{"formula": "Cu/Cu(100), single adatom at a close-packed step with alternating Cu and Ti edge atoms", "xc": "RPBE", "remark": "the same calculation in r2SCAN+rVV10 missed its lab check on barriers; the added element's arrangement is assumed", "activation energy for adatom hopping on the upper terrace [eV]": 0.536, "barrier to adatom hopping along the ascending step edge, on the lower terrace side [eV]": 0.322, "descent saddle-point energy for the hop mechanism, relative to the upper-edge adsorption site [eV]": 0.513, "ES barrier for descent by hopping, E_saddle(step) − E_saddle(terrace) [eV]": -0.161, "E_ex for descent of the step (from the upper edge) [eV]": 0.247, "ESB for descent by exchange (descent transition state relative to terrace transition state) [eV]": -0.427}